α-cristobalite SiO2(101) with 4.9 single silanols per nm², band of the Si-O stretch of OH bonded to Si (mixed with the bend of OH bonded to Si; motion of the slab's own bonds; 5 modes per cell) at the reacting site before the step O-H* + BCl3 → O-BCl2* + HCl, 1.6 nm² cell by PBEsol (remark: not checked against measurements) → per-cell infrared absorption intensity for light polarized normal to the surface 300 km/mol
Si4O5N2/Si(001), added P atom (bonded to 3 Si at 2.24 to 2.26 Å; 0.9 Å into the Si from the interface) at a Si dangling bond (backed by three Si, a centre of the Pb family) with P in place of the Si (charge 0; 0.9 Å into the Si from the interface) in a stack by PBEsol ΔSCF on HSE06 geometries (remark: atoms' shifts narrowly missed their lab check; one small model of the interface) → P 2p3/2 peak position in binding energy (zero at the Si VBM, one-point experimental calibration) 128.71 eV
the reaction CH2NH* → CH2N* + H* on Co/Si-terminated CoSi2(110) by RPBE//rev-vdW-DF2 → ETS − EIS, with the adsorbed reactant as initial state 1.42 eV, apparent activation energy relative to the gas-phase reactant 0.10 eV
wurtzite GaN (space group P63mc), Ca on Ga's site next to Sc on Ga's site, charge +1, spin 1, about Cs symmetry, nucleus: Ga with 4 N at 1.91 to 1.99 Å, 1.99 Å from the atom with the most spin, mean of 2 alike by PBEsol on HSE06 geometries (remark: the isotropic part lacks core polarization) → ⁶⁹Ga isotropic hyperfine coupling -28.6 MHz, b(⁶⁹Ga) (axial hf term, A∥ = a + 2b) 0.80 MHz
clean MgO(100) slab, N atom (bonded to 2 C and Si, and to Mg of the surface) of intact adsorbed SiH3(NMe2), adsorbed at a surface density of 0.71 × 10¹⁴ per cm² by PBEsol ΔSCF on r2SCAN+rVV10 geometries (remark: not checked against measurements) → core-level N 1s binding-energy shift (relative to N bonded to 2 C and Si in gaseous SiH3(NMe2)) -1.30 eV
short-circuited Mo(110)/Pca2_1-Hf0.5Zr0.5O2(001)/Mo(110) heterostructure, 8 cation planes thick, ordered alloy, bcc Mo strained to fit the film, single domain, polarization counted from cubic fluorite, with Sn in place of all the outermost cations at its top interface, polarized toward the top interface by r2SCAN+rVV10 (remark: not checked against measurements; an interface reacted) → top-interface n-type SBH change from its stoichiometric value 0.19 eV
monoclinic HfO2 (space group P2_1/c), pair made of tungsten replacing hafnium and sulfur replacing oxygen, charge 0, spin 1, on the O site with 3 Hf at a mean 2.08 Å, about C1 symmetry, nucleus: W with 6 O at 2.07 to 2.18 Å and 1 S at 2.28 Å, part of the defect and with the most spin by HSE06 → spin density integrated over the atom's Voronoi cell 1.481 electrons, spin-up minus spin-down s occupation in the atom's PAW sphere 0.074 electrons, integrated p spin density inside the atomic PAW sphere 0.006 electrons, integrated d spin density inside the atomic PAW sphere 1.388 electrons
acid-hydrolytic rupture of the Si–N linkage of Si(NH2)3-NH2 (a molecular model of silicon nitride) by H3O⁺ in aqueous media, extra explicit waters: 6, etchant: 1 M, mechanism: associative by ωB97M-V/SMD//B3LYP-D4 (remark: this method missed its lab check) → relative free energy of the product complex (PC) at 25 °C, with the sum of the isolated reactants set to zero -153.1 kJ mol⁻¹
amorphous hydrogenated carbon (a-C:H) containing 36 at.% hydrogen (C96H54 model), reaction C-C + HBr → C-Br + H-C of one molecule with one C-C bond, lowest located in a site search for this bond type by r2SCAN on r2SCAN+rVV10 geometries (remark: the same calculation in r2SCAN+rVV10 missed its lab check on reaction energies; the glass is a bond-switching model; the search may have missed a lower form) → energy change on reaction, starting from the free gas and the gas-free glass (negative when favoured) -0.67 eV
substitutional S_Si near the interface of Si3N4 with an Si(001) substrate, in the silicon, 3.3 Å away from interface 1 by HSE06 (remark: one site in one model; this method missed its lab check) → Et − Ev (+2/+1), Si 0.94 eV, Et − Ev (+1/0), Si 1.00 eV
(N2)_i in amorphous In–Ga–Zn–O (In:Ga:Zn = 2:2:1) by DD-PBE0 (remark: a learned potential made the glass; not checked against measurements; a lower hop is often missed; one hop doesn't show how mobile it is; the sites that gave a value needn't be typical) → standard deviation across sites adjoining voids of the lowest barrier height ΔE‡ for one-step relocation of N2 (net charge 0) 0.54 eV
the reaction SiH3CH3* → SiH2CH3* + H* on Si-terminated TaSi2(10-12) precovered with 7.9 Br per nm², 1.53 nm² cell by harmonic transition-state theory on optB88-vdW//rev-vdW-DF2 (remark: the same calculation in rev-vdW-DF2 missed its lab check on clean surfaces' barriers; the surface itself rearranges; the layer rearranges into a higher form than its reference, and a lower one may exist; the layer has a lower arrangement that the search missed; may include a further rebuilding of the surface; only an estimate, as no saddle converged) → lg(k_rev/s⁻¹) at 300 °C, site-normalised, unit coverages 5.6